Within r2SCAN, tetragonal NaPd4Sn4 (I4/m) is found to have a formation energy from the elements of -0.36 eV per atom.
Within r²SCAN+rVV10, tetragonal SrTe3 (P-421m) is found to have a formation energy from the elements of -0.94 eV per atom.
rhombohedral Bi4Cr3RhO12 (R3) was studied in r²SCAN+U, where its formation energy from the elements equals -1.67 eV per atom.
Within r2SCAN, triclinic CdZnGe2AsP3 (P1) is found to have a formation energy from the elements of -0.20 eV per atom.
Within r2SCAN, orthorhombic Dy2Mn2BeB7 (Pmc21) is found to have a formation energy from the elements of -0.60 eV per atom.
tetragonal ZrNb2WO4(AsO4)4 (P4) was studied in r²SCAN+rVV10, where its formation energy from the elements equals -2.12 eV per atom.
monoclinic Tl2Sb2O(PO4)2 (Cm) was studied in r2SCAN, where its formation energy from the elements equals -1.80 eV per atom.
Within PBEsol, hexagonal Sc2Nb2SnC3 (P63/mmc) is found to have a formation energy from the elements of -0.76 eV per atom.
Mg8Ru5Os3B32 (Pm) was studied in r²SCAN+rVV10, where its formation energy from the elements equals -0.23 eV per atom.
Within HSE06, trigonal MgMo2N2S2 (P-3m1) is found to have a formation energy from the elements of -0.88 eV per atom.
Within r2SCAN, triclinic MnSi3P5 (P1) is found to have a formation energy from the elements of -0.19 eV per atom.
Within r2SCAN, cubic TiTa3 (Fm-3m) is found to have a formation energy from the elements of 0.06 eV per atom.
Within r²SCAN+rVV10, CsAgCuVTe4 (Pna21) is found to have a formation energy from the elements of -0.51 eV per atom.
Within r2SCAN, tetragonal Sr4Bi2O (I4/mmm) is found to have a formation energy from the elements of -1.71 eV per atom.
monoclinic Ca2TaNbO4F2 (Pm) was studied in r2SCAN, where its formation energy from the elements equals -3.30 eV per atom.
Within r2SCAN, orthorhombic Mg2ZnF6 (Cmmm) is found to have a formation energy from the elements of -3.42 eV per atom.
monoclinic Hf3Ti2TaN6 (C2/m) was studied in r2SCAN, where its formation energy from the elements equals -1.75 eV per atom.
orthorhombic BaCdZnSb2 (Pnma) was studied in HSE06+D3, where its formation energy from the elements equals -0.65 eV per atom.
monoclinic Li2ThWN4 (Pc) was studied in r2SCAN, where its formation energy from the elements equals -1.12 eV per atom.
Within r²SCAN+U, orthorhombic FeOBr (Pmmn) is found to have a formation energy from the elements of -1.23 eV per atom.
Within r²SCAN+rVV10, tetragonal Sr5Zr2Ti2NbN10 (P4) is found to have a formation energy from the elements of -1.56 eV per atom.
hexagonal LiRu7Rh4 (P-6m2) (nonmagnetic calculation) was studied in r2SCAN, where its formation energy from the elements equals -0.02 eV per atom.
Within r2SCAN, ZnBe2N2 (Cmc21) is found to have a formation energy from the elements of -0.70 eV per atom.
Within r2SCAN, cubic IrAlGe (F-43m) is found to have a formation energy from the elements of -0.50 eV per atom.
Within r2SCAN, rhombohedral Y2Mn3Fe (R-3m) is found to have a formation energy from the elements of 0.02 eV per atom.
trigonal Li5MgHf18N24 (P-3m1) was studied in PBEsol, where its formation energy from the elements equals -1.73 eV per atom.
Within r2SCAN, hexagonal KNbTe2 (P63/mmc) is found to have a formation energy from the elements of -0.78 eV per atom.
tetragonal In7AlO12 (P42/nmc) was studied in r2SCAN, where its formation energy from the elements equals -1.98 eV per atom.
monoclinic LiMg2Sc2AsS4 (C2/m) was studied in r²SCAN+rVV10, where its formation energy from the elements equals -1.75 eV per atom.
Within r2SCAN, orthorhombic Cu2GaAlSe4 (P2221) is found to have a formation energy from the elements of -0.66 eV per atom.
Within r2SCAN, trigonal Li63Al8N8 (P3m1) is found to have a formation energy from the elements of -0.30 eV per atom.
rhombohedral Sb2Te2S (R3m) was studied in r²SCAN+rVV10, where its formation energy from the elements equals -0.14 eV per atom.